Cs<sub>2</sub>PdC<sub>2</sub> (P-3m1), temperature: 300 | r²SCAN | isotropic average of the lattice thermal conductivity tensor at 300 K without isotopic disorder (phonon Boltzmann equation, r2SCAN meta-GGA) 4.57 W m-1 K-1 | proportion of heat-carrying phonon scattering due to four-phonon interactions in an r2SCAN BTE calculation at 300 K 16.3 % | κ-weighted median phonon MFP (r2SCAN, BTE, 300 K) 13.8 nm
VSbO<sub>3</sub> (R-3), temperature: 300 | r2SCAN+rVV10 (remark: without scattering by spins) | isotropic average of the lattice thermal conductivity tensor at 300 K without isotopic disorder (phonon Boltzmann equation, r2SCAN meta-GGA) 17.62 W m-1 K-1
RbKHfTaON3 (Pbca), temperature: 300 | r²SCAN | isotropic average of the lattice thermal conductivity tensor at 300 K without isotopic disorder (phonon Boltzmann equation, r2SCAN meta-GGA) 0.97 W m-1 K-1 | proportion of heat-carrying phonon scattering due to four-phonon interactions in an r2SCAN BTE calculation at 300 K 30.6 % | κ-weighted median phonon MFP (r2SCAN, BTE, 300 K) 3.5 nm
Rb10Cu2Cd3Sn3Sb2 (Cmcm), temperature: 300 | r²SCAN | isotropic average of the lattice thermal conductivity tensor at 300 K without isotopic disorder (phonon Boltzmann equation, r2SCAN meta-GGA) 0.36 W m-1 K-1 | proportion of heat-carrying phonon scattering due to four-phonon interactions in an r2SCAN BTE calculation at 300 K 15.7 % | κ-weighted median phonon MFP (r2SCAN, BTE, 300 K) 4.6 nm
MgTa<sub>4</sub>O<sub>11</sub> (C2), temperature: 300 | r²SCAN | isotropic average of the lattice thermal conductivity tensor at 300 K without isotopic disorder (phonon Boltzmann equation, r2SCAN meta-GGA) 3.92 W m-1 K-1 | proportion of heat-carrying phonon scattering due to four-phonon interactions in an r2SCAN BTE calculation at 300 K 6.8 % | κ-weighted median phonon MFP (r2SCAN, BTE, 300 K) 22.7 nm
B<sub>2</sub>OS<sub>2</sub> (R-3m), temperature: 300 | r2SCAN+rVV10 | isotropic average of the lattice thermal conductivity tensor at 300 K without isotopic disorder (phonon Boltzmann equation, r2SCAN meta-GGA) 45.02 W m-1 K-1 | proportion of heat-carrying phonon scattering due to four-phonon interactions in an r2SCAN BTE calculation at 300 K 8.0 % | κ-weighted median phonon MFP (r2SCAN, BTE, 300 K) 187.0 nm
lanthanum orthotantalate (P2/c), temperature: 300 | r²SCAN | isotropic average of the lattice thermal conductivity tensor at 300 K without isotopic disorder (phonon Boltzmann equation, r2SCAN meta-GGA) 2.50 W m-1 K-1 | proportion of heat-carrying phonon scattering due to four-phonon interactions in an r2SCAN BTE calculation at 300 K 8.8 % | κ-weighted median phonon MFP (r2SCAN, BTE, 300 K) 6.0 nm
In<sub>2</sub>B<sub>3</sub>Se<sub>3</sub> (P-1), temperature: 300 | r²SCAN | isotropic average of the lattice thermal conductivity tensor at 300 K without isotopic disorder (phonon Boltzmann equation, r2SCAN meta-GGA) 0.77 W m-1 K-1 | proportion of heat-carrying phonon scattering due to four-phonon interactions in an r2SCAN BTE calculation at 300 K 12.7 % | κ-weighted median phonon MFP (r2SCAN, BTE, 300 K) 43.6 nm
Y2Sc2Te3Se2S2 (P-1), temperature: 300 | r²SCAN | isotropic average of the lattice thermal conductivity tensor at 300 K without isotopic disorder (phonon Boltzmann equation, r2SCAN meta-GGA) 2.01 W m-1 K-1 | proportion of heat-carrying phonon scattering due to four-phonon interactions in an r2SCAN BTE calculation at 300 K 11.1 % | κ-weighted median phonon MFP (r2SCAN, BTE, 300 K) 11.3 nm | κ<sub>lat</sub> along the a axis at 300 K from the phonon Boltzmann equation in r2SCAN 2.46 W m-1 K-1 | lattice thermal conductivity along the b axis at 300 K (BTE, r2SCAN) 2.36 W m-1 K-1
W<sub>2</sub>Si<sub>3</sub>As<sub>3</sub>TeS<sub>3</sub> (P-6), temperature: 300 | r2SCAN+rVV10 | isotropic average of the lattice thermal conductivity tensor at 300 K without isotopic disorder (phonon Boltzmann equation, r2SCAN meta-GGA) 44.46 W m-1 K-1 | proportion of heat-carrying phonon scattering due to four-phonon interactions in an r2SCAN BTE calculation at 300 K 7.1 % | κ-weighted median phonon MFP (r2SCAN, BTE, 300 K) 219.0 nm
Mg3Zn3Mn2Mo7ON14 (P3m1), temperature: 300 | r²SCAN (remark: without scattering by spins) | isotropic average of the lattice thermal conductivity tensor at 300 K without isotopic disorder (phonon Boltzmann equation, r2SCAN meta-GGA) 20.30 W m-1 K-1
PtSnO<sub>3</sub> (R-3), temperature: 300 | r2SCAN+rVV10 | isotropic average of the lattice thermal conductivity tensor at 300 K without isotopic disorder (phonon Boltzmann equation, r2SCAN meta-GGA) 23.61 W m-1 K-1 | proportion of heat-carrying phonon scattering due to four-phonon interactions in an r2SCAN BTE calculation at 300 K 3.0 % | κ-weighted median phonon MFP (r2SCAN, BTE, 300 K) 161.6 nm